{"formula": "aqueous [VO2(C2H3O2)(OH)]⁻", "case": "tetrahedral, singlet, ligand bound by 1 carboxyl O; ligand, in any protonation state: acetate", "xc": "B3LYP-D4/C-PCM with no outer waters", "vanadium–carboxyl oxygen bond length [angstrom]": 1.888, "V–O_oxo distance [angstrom]": 1.623, "V–OH distance [angstrom]": 1.811}
{"formula": "[VO(C2H5NO2)(OH)2(H2O)2]⁺(aq)", "case": "distorted octahedral, singlet, ligand bound by 1 carboxyl O, protonated at amine N; ligand, in any protonation state: glycinate", "xc": "B3LYP-D4/C-PCM with no outer waters", "vanadium–carboxyl oxygen bond length [angstrom]": 2.000, "V–O_oxo distance [angstrom]": 1.568, "shortest bond distance r(V–OH) [angstrom]": 1.787, "longest V–OH bond [angstrom]": 1.807, "shortest V–OH2 bond length [angstrom]": 2.200, "longest V–water bond distance [angstrom]": 2.350}